Measurements on Ag (Fm-3m) find a mean surface energy of 1.13 J/m². Calculations on a (111)-oriented surface of silver (Ag) (space group Fm-3m, #225) (12.0 Å film) with MACE-MPA-0 (machine-learned potential) yield a surface energy γ of 0.70 J/m^2.

With PBEsol, we obtain for neutral Fe on the Co site in intermetallic MnFeCo3Ni3 (space group R-3m, #166) (32-atom cell) a mean outward displacement of first-shell atoms from the defect site of 0.010 Å and a maximum change in position of a host atom of 0.034 Å.

With HSE06@PBE, we obtain for SnSi3O8 (space group Immm, #71) a calculated largest energy gap near the Fermi level of 5.225 eV and a calculated ε(lowest unoccupied) − ε(highest occupied) of 5.225 eV.

Experiment gives Al0.5In0.5P (alloy, F-43m) a smallest direct gap of 2.61 eV (film, 6e+17 carriers per cm³, p-type cladding layer in laser structure, photoreflectance). Calculations on a (11-20)-oriented surface of indium aluminum phosphide (InAlP2) (space group P3m1, #156) (4.0 Å film) with HSE06 yield a calculated bandgap of 2.83 eV.